Computed values

When Co3 Sc1 Ti2 (#123) is calculated with PBEsol, the volume is 13 Å³ per atom. We ran PBEsol on O6 Os1 Ru1 Sr1 (#149) (remark: doubtful; without LO-TO splitting) and found that its highest zone-center phonon is 643 cm⁻¹. We ran LAK on a neutral missing La atom (next to 10 Mg and 3 Pt) in Cu1 La2 Mg4 Pt1 (#38) (32-atom cell, from the pure elements) (remark: doubtful: it includes the strain energy of another functional's geometry) and found that its formation energy is 2.4 eV. When Zr6RuTe2 (P-62m) is calculated with r²SCAN, the density of states within about 0.4 eV of the Fermi level is 0.736 states/eV per atom, the shear modulus (Hill average) is 61.27 GPa, the Young's modulus (Hill average) is 157.3 GPa, the elastic constant C11 is 198.2 GPa, the elastic constant C12 is 87.35 GPa and the elastic constant C13 is 83.35 GPa. We ran r²SCAN on In substituting for Ga (site 1 of 2) in Al1 Ga2 N3 (#157) (1 in 12) and found that its substitution energy is 1.6 eV. We ran EAM (force field) on Ni2 Pt1 Zr5 (#115) (remark: doubtful: the cell and its end members may not have kept one structure) and found that its energy of mixing from Zr5Pt3 and Zr5Ni3 in the P-4m2 structure is -6.623 meV/atom. We ran v2-sregTM on the (10-10) Ga1 In1 Pt4 Y2 surface (#164) (3.8 Å film) (remark: doubtful) and found that its density of states within about 0.2 eV of the Fermi level is 0.611 states/eV per atom. When a neutral missing Ge atom (site 3 of 3) in Ge3 Se2 Sn2 Te3 (#160) (40-atom cell, from the pure elements) is calculated with LDA (remark: doubtful: it includes the strain energy of another functional's geometry), the formation energy is 0.5 eV. When Ag4 S6 Se1 Te1 (#1) is calculated with MS1 (remark: doubtful: it includes the strain energy of another functional's geometry), the formation energy is 0.0 eV per atom. When neutral antisite Pt on the S sublattice (site 6 of 6) in Hf1 Nb1 Pt1 S6 (#156) (36-atom cell, from the pure elements) is calculated with HSE06+D3(BJ) (remark: doubtful: it includes the strain energy of another functional's geometry), the formation energy is 2.6 eV. We ran SG4 on Ga substituting for B (site 2 of 3) in B4 Fe1 Hf1 (#65) (1 in 16) and found that its density of states within about 0.4 eV of the Fermi level is 0.374 states/eV per atom. When Bi substituting for Mo in A15 Mo3Ir (1 in 24) is calculated with MS-PBEl (remark: doubtful: it includes the strain energy of another functional's geometry), the substitution energy is 2.6 eV. When Ge4 Pd2 Sr3 (#12) is calculated with HSE06, the calculated band gap is 0.0 eV. When a neutral N vacancy (site 2 of 2) in ScInN2 (Pmc21) (32-atom cell, from the pure elements) is calculated with PBEsol, the formation energy is 2.4 eV. When the (10-10) surface of Mg4NiAu2 (R-3m) (5.2 Å film) is calculated with PBEsol, the calculated band gap is 0.0 eV. We ran PBEsol+U on the (010) double perovskite In2MnNiO6 surface (5.3 Å film) (remark: doubtful: it includes the strain energy of another functional's geometry) and found that its surface energy is 1.6 J/m².